First-principles data

| compound | space group | system | theory | remark | result |
|---|---|---|---|---|---|
| bare GaAs(110) | - | C atom (bonded to 3 H and Al; C-Al 1.95 Å) of intact adsorbed AlMe2Cl, coverage 0.74 per nm² | PBEsol ΔSCF on r2SCAN+rVV10 geometries | not checked against measurements | ΔBE(C 1s) vs. C bonded to 3 H and Al in AlMe2Cl(g) -1.72 eV |
| bare (100)-oriented germanium surface with asymmetric dimers in a primitive (2×2) pattern | - | surface Ge atom (bonded to 4 Ge, and to Ti of the adsorbate; 1.7 Å below the adsorbate-free surface's top heavy atom) beside the adsorbed product of the step TiCl4 → TiCl3* + Cl*, surface coverage 0.78 nm⁻² | HSE06 ΔSCF on r2SCAN+rVV10 geometries | its lab check passed, but had no case like this; a 3p hole stands in for the 3d one; the product may have lower forms | BE(Ge 3d5/2) relative to E_vac of the surface prior to adsorption (single-line experimental calibration) 33.85 eV; ΔE_B(Ge 3d5/2) relative to the substrate line 0.02 eV |
| amorphous SiO2 with 1.4 × 10¹⁴ free OH groups/cm² | - | etch step (*O)3SiF + HF(g) → (*O)2SiF2 + *OH (HF breaking the Si-O back bond, with a neighbouring group of the surface as the proton's relay), site: Si, initial bonds: F 1.58 Å, O 1.63 Å, O 1.63 Å, O 1.65 Å, bond broken: 1.63 Å, cell area: 1.45 nm² | RPBE//r2SCAN+rVV10 | r2SCAN+rVV10 missed its lab check on barriers; one patch of a glass that a learned potential made; one site of one small amorphous model; other bonds change too; the surface is metastable, as it has a lower form | barrier height ΔE‡ above the adsorbed pre-reaction complex 1.94 eV; E_TS (relative to separated reactants) 1.63 eV; activation energy of the reverse reaction 2.33 eV |
| rutile MgF2 | No. 136 | Br_F | G₀W₀@r2SCAN + r2SCAN relaxation energies | an unsure finite-size correction; the carriers may be the host's own; a charge may not be stable; the host's gap may be too narrow; not converged with the cell's size; not checked against measurements | transition level ε(4+/3+) measured from the VBM 2.05 eV; transition level ε(3+/2+) measured from the VBM 1.83 eV |
| Ru | No. 194 | ordered alloy with vanadium at a site fraction x = 1/16 on the ruthenium sublattice, P-6m2 Ru15V cell, zero net charge, [0001] tensile loading, transverse and shear stresses relaxed | DFT-r2SCAN | - | d(Ru–Ru) (most elongated Ru–Ru bond, tensile strain ε = 10%) 2.849 angstrom; d(Ru–Ru) (most elongated Ru–Ru bond, tensile strain ε = 10.5%) 2.876 angstrom; d(Ru–Ru) (most elongated Ru–Ru bond, tensile strain ε = 11.1%) 2.911 angstrom; d(Ru–Ru) (most elongated Ru–Ru bond, tensile strain ε = 12.5%) 2.996 angstrom; d(Ru–Ru) (most elongated Ru–Ru bond, tensile strain ε = 15%) 3.122 angstrom |
| NbSi2 | No. 180 | Ir solute, Δμ_i ≤ 0 and vacancy E_f ≥ 0 as the only bounds on the rich limits, no limits from other compounds | PBEsol on r2SCAN geometries | not checked against measurements | activation energy for interstitial diffusion at equilibrium under Nb-rich conditions, referenced to the most stable site 3.66 eV; activation energy for interstitial diffusion at equilibrium under Si-rich conditions, referenced to the most stable site 5.00 eV |
| t-phase Hf0.25Zr0.75O2 (P42/nmc) with 6.25% Al (cation-site basis) and 1.56% compensating O vacancies (O-site basis) | - | relaxed lattice parameters and positions (zero stress), one Zr23Hf7Al2O63 SQS, no configurational averaging | r2SCAN+rVV10 | - | effective coordination number of oxygen 3.1; mean O bond length 2.110 angstrom |
| ordered In0.25Al0.75P | No. 215 | H_P, alloy with ordered site occupancies | DFT-HSE06 | - | max. stable charge state q 2 e |
| OH/H-terminated AlN(10-10), with one OH per surface Al and one H per surface N | - | reaction O-H* + SiH3(NiPr2) → O-SiH3* + HNiPr2 (first ligand exchange), in-plane supercell area 0.93 nm² | r2SCAN+rVV10 | - | ZPE(adsorbed state before reaction) − ZPE(separated reactants) 0.01 eV; difference in zero-point energy between the separated products and the separated reactants (products minus reactants) 0.04 eV |
| a single Os adatom on Ir(111) | - | - | DFT-PBEsol | the same calculation in r2SCAN+rVV10 missed its lab check on metal adatoms; functionals disagree on its spin | adatom adsorption energy E_ads (gas-phase atom as zero, negative if bound) -6.525 eV |
| M-phase (P21/c) Hf0.5Zr0.5O2 (011) film with 8 layers of metal ions and vacuum on both sides | - | Hf/Zr in alternate layers, double-sided adsorption, 3 HF per side, cell area 38 Å² | r2SCAN+rVV10 | not checked against measurements; sensitive to the arrangement of H | mean bond length of F bound to 1 cation (at the face with the higher vacuum level) 1.97 Å; mean Bader charge of F bound to 1 cation (at the face with the higher vacuum level) -0.74 e; mean M–(μ_2-F) bond distance on the face with the higher vacuum energy level 2.13 angstrom; average Bader charge of F bonded to 2 cations at the surface with the higher vacuum level -0.77 e; mean M–(μ_3-O) bond distance on the face with the higher vacuum energy level 2.09 angstrom; average Bader charge of O bonded to 3 cations at the surface with the higher vacuum level -1.30 e |
| a-Al2O3 terminated by OH at an areal density of 7.2 nm⁻² | - | band of the O-H stretch of hydrogen-bonded OH bonded to two Al (the higher in wavenumber of 2 such; one mode per cell), 1.1 nm² per periodic cell | DFT-PBEsol | not checked against measurements; one small patch, and a learned potential made the glass | I_IR per cell (E ⊥ surface) 91 km/mol |
| MoN | No. 62 | S_i, S kicks out one N and occupies its site, S2 partial pressure of 1 bar, neglecting compound formation | r2SCAN+rVV10 on rescaled r2SCAN geometries | not checked against measurements; the defect's cell may have distorted, which slightly raises its energy; the small cell strains the interstitial, raising its energy | log₁₀ c_eq (dissolved S atoms per host atom, T = 100 °C) -51.2; log₁₀ c_eq (dissolved S atoms per host atom, T = 400 °C) -30.6; log₁₀ c_eq (dissolved S atoms per host atom, T = 800 °C) -21.0 |
| clean C54 TiSi2(001) surface | - | surface Si atom (bonded to Si and 2 Ti, and to O and C of the adsorbate; 0.2 Å below the adsorbate-free surface's top heavy atom) beside reacted Mo(CO)6 (split into C6MoO5 (on Si and Ti) and O (on Si and Ti)), surface coverage 0.64 nm⁻² | r2SCAN ΔSCF on r2SCAN+rVV10 geometries | its lab check passed, but had no case like this; the thin slab distorts; the surface is metastable, as it has a lower form; other products may be lower | Si 2p3/2 BE (vs. E_F, one-point calibration to experiment) 100.10 eV; ΔE_B(Si 2p3/2) relative to the substrate line 1.12 eV; Si 2p3/2 BE shift from the substrate line (initial-state part only) 0.80 eV; ΔBE_final(Si 2p3/2) vs. substrate peak 0.32 eV |
| octafluorocyclobutane adsorbed on hydroxylated β-Ga2O3(010), with 5.8 terminal OH and 5.8 bridging OH per nm² | - | coverage 0.73 per nm², intact | r2SCAN+rVV10 | - | minimum nonbonded F(ads)···Ga(surf) distance 2.66 angstrom; largest Δr(C–F) upon adsorption 0.011 angstrom |
| GaP | F-43m | Ni on Ga's site at the Ga core of the 90° Shockley partial, Burgers vector 1/6⟨112⟩, line along ⟨110⟩, glide plane (111), core structure: glide set, with the double-period reconstruction, one defect per 15.4 Å of line | DFT-r2SCAN | this method missed its lab check in Si | binding energy to the dislocation (positive = attractive) for a mid-gap Fermi level, charge state 0 at the core and -1 in the bulk 0.52 eV; defect–dislocation binding energy for q = 0, positive for attraction 0.97 eV; defect–dislocation binding energy for q = -1, positive for attraction -0.25 eV |
| pristine β-Si3N4(0001) | - | C atom (bonded to H, O and 2 C; one of 4 alike) of intact adsorbed Ti(OiPr)4, surface coverage 0.67 nm⁻² | HSE06 ΔSCF on r2SCAN+rVV10 geometries | its lab check passed, but had no case like this; the surface is metastable, as it has a lower form | BE(C 1s) relative to E_vac of the surface prior to adsorption (single-line experimental calibration) 292.47 eV |
| a bilayer of HfSSe (S-Hf-Se from the bottom) on GaSe midway between AbbA BcA and AbbA CaB stacking | - | sites lettered from the bottom, anions in capitals, strained to a common lattice | r2SCAN+rVV10 | not checked against measurements | ΔE relative to the AbbA BcA configuration 18.48 meV per unit cell; vertical separation between the closest atomic planes of neighboring layers 3.298 angstrom; potential step (top vacuum minus bottom vacuum) -80.3 mV |
| In2O3 (Ia-3) doped with tantalum to 4.8×10²⁰ cm⁻³ (1.56% of the indium sites) | - | charge-neutral periodic doping, site bonded to 6 oxygen atoms, cell fixed to the undoped r2SCAN lattice, dopant site symmetry 2, no spin-orbit interaction | LAK on r2SCAN geometries | not checked against measurements | calculated E_C − E_V of the undoped host 1.917 eV |
| amorphous indium-zinc oxide (1:3 In:Zn) | - | O atom (bonded to 1 In and 4 Zn; 3.95 Å from the defect) at an O vacancy holding one H (charge -1; as H on metal; the missing O was bonded to 1 In and 3 Zn; nearest metals In at 1.5 Å, Zn at 1.8 Å, Zn at 1.9 Å, Zn at 2.2 Å and In at 3.3 Å) | DFT-r2SCAN | such values missed their lab check; a learned potential made the glass; it may ionize in a larger cell; metals trap two of the electrons, and in HSE06 such forms are almost never as stable as charge +1; the sign means little, as η is near 1 | C_Q(¹⁷O) -1.61 MHz; η_Q 0.99 |
| gaseous MoH(cyclo[NSiH2NHSiH2])Cp2 | - | - | ωB97X-D3(BJ) | - | molecular dipole moment 3.28 D |
| C_S in free-standing monolayer 2H-WS2 under 2% biaxial compressive strain | - | - | dielectric-dependent range-separated hybrid r2SCAN | - | upper limit of the stable charge-state range 0.00 e; lowest thermodynamically stable charge state -1 e |
| alpha-quartz GeO2 | - | F_O-Y_Ge pair, charge +1, spin 1/2, about C1 symmetry, nucleus: Ge with 4 O at 1.73 to 1.74 Å, 3.6 Å from the atom with the most spin | DD-PBE0 on HSE06 geometries | - | ⁷³Ge quadrupolar coupling constant -10.7 MHz; N↑ − N↓ in the atom's Voronoi cell -0.001 electrons |
| bare Rh(111) slab | - | C atom (in C2H4; bonded to 2 H and C, and to Rh of the surface; one of 2 alike) of the adsorbed product of the step Et* → CH2=CH2* + H* (earlier: Et is adsorbed alone), surface coverage 1.01 nm⁻² | PBEsol ΔSCF on r2SCAN+rVV10 geometries | not checked against measurements; the product may have lower forms | work-function-corrected C 1s BE shift (adsorbate-free surface Φ added) relative to C bonded to 3 H and C in gas-phase C2H6 -1.70 eV |